AlSb [P3m1], under -0.75% of biaxial strain in the (0001) plane / PBEsol / lattice constant a: 4.317 Å / lattice constant c: 7.153 Å